Computed values

| compound | symmetry | system | experiment | method | remark | result |
|---|---|---|---|---|---|---|
| BaCaAg4S4 | C2/m | - | - | LDA (VWN) | - | mean electron effective mass 0.13 electron masses |
| ZnVF6 | P312 | on the lattice of ZnNbF6 | - | DFT-PBEsol | without LO-TO splitting | highest zone-center phonon frequency 592 cm⁻¹ |
| InGa5P6 | R3 | - | - | MN12-SX | - | calculated band gap 1.95 eV |
| Ca2Al2Se5 | P-3m1 | - | - | r²SCAN+D3(BJ) | - | lowest optical phonon at the zone centre (negative if imaginary) 38.44 cm⁻¹ |
| RuCo2Ag | P3m1 | - | - | DFT-PBEsol | - | formation energy 0.31 eV per atom |
| In5AlN3As3 | P3m1 | - | - | DFT-PBEsol | - | lowest optical phonon at the zone centre (negative if imaginary) 26.61 cm⁻¹ |
| Hf3V3C2N4 | P3m1 | on the lattice of Ti3V3C2N4 | - | DFT-HSE06 | - | density of states within about 0.4 eV of the Fermi level 0.292 states/eV per atom |
| CaCrMnP2 | I-4m2 | -3% biaxial strain in the (100) plane | - | DFT-PBEsol | - | lattice constant c 9.759 Å; density 4.913 g/cm³; mean distance to the nearest neighbour 2.384 Å; shortest distance from Ca to its first shell of neighbours 2.951 Å; longest distance from Ca to its first shell of neighbours 3.154 Å; strain normal to the (100) plane 2.071 % |
| Lu2Si2O7 | Fd-3m | - | - | DFT-HSE06 | - | formation energy -3.21 eV per atom |
| CdTlPSe | R3m | - | - | mBJ | - | hole mass (harmonic mean over directions) 0.206 m_e |
| K2GaH5 | P4/mmm | - | - | vdW-DF3-opt1 | - | elastic Debye temperature 367.5 K |
| TaCu3 | Fm-3m | - | - | PET-MAD-S 1.6 (machine-learned potential) | - | elastic constant C44 93.97 GPa; Poisson's ratio (Hill average) 0.394 |
| CaZn5P4 | P-3m1 | - | - | PET-OMat-S (machine-learned potential) | - | elastic constant C11 59.28 GPa; elastic constant C12 123.9 GPa; elastic constant C13 34.33 GPa; elastic constant C33 117.2 GPa; elastic constant C44 -120.2 GPa |
| NaAg2BiCl6 | R3 | - | - | DFT-r2SCAN | doubtful | hole mass (harmonic mean over directions) 1.835 m_e |
| V5Si | Cmmm | - | - | PET-MAD-S 1.6 (machine-learned potential) | - | shear modulus (Hill average) 64.57 GPa; Young's modulus (Hill average) 172.5 GPa; Poisson's ratio (Hill average) 0.336; longitudinal speed of sound in a polycrystal 6.629 km/s; transverse speed of sound in a polycrystal 3.296 km/s; elastic Debye temperature 466.3 K |
| Ca4PCl5 | C2/m | -2% uniaxial strain along [100] | - | DFT-PBEsol | - | volume 26.4 Å³ per atom |
| CaAlF6 | Fm-3m | +0.75% uniaxial strain along [111] | - | vdW-DF-cx | - | calculated band gap 0.00 eV |
| CsCaSbBr6 | P312 | - | - | PET-OMAD-S (machine-learned potential) | - | lowest optical phonon at the zone centre (negative if imaginary) 17.50 cm⁻¹ |
| InGa2Al | Pmmm | - | - | SevenNet-l3i5 (machine-learned potential) | doubtful: it relaxed to a cell whose proportions differ from the given one's by over 8% | bulk modulus 49 GPa |
| Mg2CrSO8 | Amm2 | - | - | DFT (LDA) | - | elastic Debye temperature 581.7 K |
| LiTiRhPb | F-43m | at 2.5 GPa | - | r²SCAN+rVV10 | - | volume 15.6 Å³ per atom |
| Ba3La | P-6m2 | on the lattice of Ba3Sr | - | DFT-HSE06 | doubtful | mean Fermi velocity 1.462 10⁵ m/s |
| Ca4Bi6O13 | Amm2 | - | - | DFT-HSE06 | without LO-TO splitting | highest zone-center phonon frequency 686 cm⁻¹ |
| Y2Ru2Zn | Immm | - | - | MACE-MPA-0 (machine-learned potential) | without LO-TO splitting | highest zone-center phonon frequency 191 cm⁻¹ |
| MnFeAs4 | P2/m | - | - | DFT-PBEsol | - | net magnetic moment 0.17 μB per atom |
| CdZnSSe | P3m1 | -2.4% biaxial strain in the (0001) plane, other dimensions held | - | DFT-PBEsol | - | lowest optical phonon at the zone centre (negative if imaginary) 23.74 cm⁻¹ |
| Hf2ZrSe6 | Cm | - | - | PET-MAD-S 1.6 (machine-learned potential) | - | formation energy -1.48 eV per atom |
| Cd2Fe3Si | R-3m | - | - | DFT-HSE06 | - | formation energy 0.01 eV per atom |
| zinc telluride (ZnTe) | - | +2.25% shear strain between [110] and [001] | unstrained ZnTe (F-43m): band gap 2.2 eV (approximate) | OFR2 | - | calculated smallest direct gap 1.486 eV |
| strontium oxide (SrO) | P6_3/mmc | - | SrO (Fm-3m): bulk modulus 91 GPa | PET-OMAD-S (machine-learned potential) | - | bulk modulus 74 GPa |
| alpha-TiPt | - | - | - | rMS-RPBEl | - | density of states within about 0.2 eV of the Fermi level 0.869 states/eV per atom; mean Fermi velocity 3.623 10⁵ m/s |
| high-temperature hexagonal barium aluminate | - | +1.8% shear strain between [1-100] and [0001] | - | DFT-PBEsol | - | energy relative to the unstrained cell 0.048 meV/atom; shear stress 0.164 GPa |